DFT results

Ta$_{2}$NbGe$_{6}$ [C222, orthorhombic], +3% (010) biaxial strain, out-of-plane dimension fixed / WC / N(E) within ~0.2 eV of E$_{F}$: 0.403 states/eV per atom
cubic ScN / DFT (LDA) / N(E) within ~0.2 eV of E$_{F}$: 0.032 states/eV per atom
WTiSi2 [P-6m2] / WC / N(E) within ~0.2 eV of E$_{F}$: 0.435 states/eV per atom / ⟨v$_{F}$⟩: 4.422 10⁵ m/s
CdSnPSb [R3m, rhombohedral], at p = 6 GPa / PW91 / N(E) within ~0.2 eV of E$_{F}$: 0.367 states/eV per atom